Calculated properties

4H-SiC, V_Si–F_i, 4H polytype, charge -3, Cs symmetry, local vibrational mode: the only one, mainly a stretch of C-F by r²SCAN (remark: may lie within the host's longitudinal optical band) => share of the mode's kinetic energy (on a C 1.41 Å from the defect's F) 0.60, share of the mode's kinetic energy (on the defect's F) 0.37, angle of the motion from the c axis (for the defect's F) 69 degrees
wurtzite GaN, B_Ga–Mn_Ga, charge +2, Cs symmetry, local vibrational mode: the 3rd highest of 8 found about its light atoms, mostly of atoms other than the defect's B by r²SCAN => share of the mode's kinetic energy (on an N 1.53 Å from the defect's B, the highest in share of 3 such) 0.29, share of the mode's kinetic energy (on an N 1.53 Å from the defect's B, the 2nd highest in share of 3 such) 0.28, share of the mode's kinetic energy (on an N 1.53 Å from the defect's B, the 3rd highest in share of 3 such) 0.27, share of the mode's kinetic energy (on a nearby N) 0.07